DFT results

VRh2Pt6 [C2/m] / r2SCAN meta-GGA (remark: metallic, and in good metals electrons carry most of the heat) / bulk over shear modulus: 2.37 / longitudinal sound speed: 4.69 km/s / transverse sound speed: 2.44 km/s / mean sound speed: 2.73 km/s / Debye temperature: 332 K / minimum lattice thermal conductivity: 0.89 W/(m K)